r2SCAN meta-GGA predicts that BiSnEuNa (space group Amm2) has a D$_{calc}$ of 6.45 g/cm3, an energy relative to competing phases of 126 meV per atom, a cohesive energy per atom of 2.75 eV atom⁻¹ and a total density of states (TDOS) at E$_{F}$ of 0.35 per eV per atom. HSE06 hybrid DFT gives HgBF$_{4}$ (space group C2/m) a volume of 17.0 Å^3/atom. r2SCAN+U gives Fe$_{2}$CsF$_{7}$ (space group Amm2) an E$_{form}$ of -2.76 eV atom⁻¹. r2SCAN meta-GGA predicts that AlOsHf$_{2}$ (space group Fm-3m) has a D$_{calc}$ of 13.40 g/cm3, an energy relative to competing phases of 223 meV per atom, a cohesive energy per atom of 6.51 eV atom⁻¹ and a total density of states (TDOS) at E$_{F}$ of 1.01 per eV per atom.